Simulation summary

compound; symmetry; case; functional; remark; result
conversion of surface-bound CH₃OH to surface-bound CH₂OH and one H adatom on Mo(110) with acac preadsorbed at an areal density of 2.3 nm⁻²; -; 1.75 nm² cell, acac: acetylacetonate; harmonic transition-state theory on optB88-vdW//rev-vdW-DF2; "the same calculation in rev-vdW-DF2 missed its lab check on clean surfaces' barriers; the layer has a lower arrangement that the search missed; the barrier may be too high, as the path starts above the reactants' lowest state"; "log10 of the forward rate constant in s⁻¹ at 200 °C 1.1; log10 of the forward rate constant in s⁻¹ at 300 °C 3.1; log10 of the forward rate constant in s⁻¹ at 400 °C 4.6; log10 of the backward rate constant in site⁻¹ s⁻¹ at 300 °C and unit coverages 3.6"
reaction Ir(C2H4)2(Cp)* + O* → Ir(cyclo[CCHCHCHCH])(C2H4)2* + OH* on Ir(211) precovered with 7.7 O per nm²; -; 1.82 nm² of surface per periodic cell; RPBE//rev-vdW-DF2; "the barrier may be too high, as the path starts above the reactants' lowest state; it binds differently on the clean surface; the clean surface's cell may differ in width"; ΔEa,app (covered − clean), with gas-phase reference states 2.89 eV
near-interface N_O in an a-Al₂O₃/a-InGa₃Zn₂O₈ stack; -; at a depth of 1.2 Å in amorphous Al₂O₃ from interface 1, with 2 Al and 1 Ga nearest neighbors; TASK; "one site in one model; the glass itself may hold the carrier; includes a wider rearrangement of the stack; not converged with the cell's size; an unsure charge correction; the same calculation in HSE06 missed its lab check"; defect level (+4/+1) above EV of a-InGa₃Zn₂O₈ 0.73 eV
Ta3N5; Cmcm; Pb on Ta's site, on the 8f site with 6 N neighbours at a mean 2.09 Å; r2SCAN meta-GGA; -; "Bader charge on Pb for defect charge state q = +3 1.15 e; Bader charge on Pb for defect charge state q = -1 1.87 e; Bader charge on Pb for defect charge state q = -3 1.31 e"